Calculations on Mg₃ZnO₄ (#12) with r2SCAN yield an average lattice thermal conductivity at room temperature of 15.62 W/mK and an isotropic average of the lattice thermal conductivity tensor at room temperature in the absence of isotopic disorder of 16.27 W/mK. With HISS, we obtain for CrIr₂ (#12) a net magnetic moment μ of 0.00 μB/atom. Calculations on Y₂ScCu (#99) with PET-OMat-S (machine-learned potential) yield a formation energy per atom of -0.08 eV/atom. With PBEsol, we obtain for ZrPd₂Ga (#225) an electronic density of states near the Fermi level (within about 0.2 eV) of 0.669 states/eV per atom and an avg. Fermi velocity v_F of 3.855 10⁵ m/s. Calculations on Sc₃Pd₂Au (#123) (on the lattice of Sc3Pd2Cu) with LDA yield an electronic density of states near the Fermi level (within about 0.2 eV) of 0.777 states/eV per atom. Calculations on rubidium silicide (#156) with vdW-DF-cx yield an electronic density of states near the Fermi level (within about 0.2 eV) of 0.343 states/eV per atom and an avg. Fermi velocity v_F of 3.744 10⁵ m/s. Calculations on Na2SrS2 (P-3m1) with PBEsol yield a frequency of the lowest Γ-point optical mode (negative values denote imaginary frequencies) of 124.3 cm^-1, an average lattice thermal conductivity at room temperature of 3.454 W/mK, a phonon thermal conductivity perpendicular to the c-axis at room temperature of 3.697 W/mK, a c-axis phonon thermal conductivity κ_ph at room temperature of 2.966 W/mK, an isotropic average of the lattice thermal conductivity tensor at room temperature in the absence of isotopic disorder of 3.462 W/mK and a mean high-frequency relative permittivity of 4.074. Calculations on Cu₂HgGeS₂Te₂ (#42) (+1.6% biaxial strain in the (010) plane) with HSE06 yield an elastic strain energy of 3.964 meV atom⁻¹ and a half-trace of the in-plane stress tensor (compression negative) of 1.593 GPa.